| crystal | theory | remark | result |
|---|---|---|---|
| Hg0.625Zn0.375S0.1875Se0.8125/Hg0.0625Zn0.875Cd0.0625Se0.4375Te0.5625 on InP(001) | HSE06 + SOC | - | electron barrier from the first layer into the second 1.314 eV; hole barrier from the first layer into the second -0.303 eV; calculated first layer's gap 0.639 eV; calculated second layer's gap 1.651 eV |
| WIr on SiGe(001) | r2SCAN with HSE06 band edges | this method failed its lab check | electron barrier 0.78 eV; hole barrier 0.25 eV |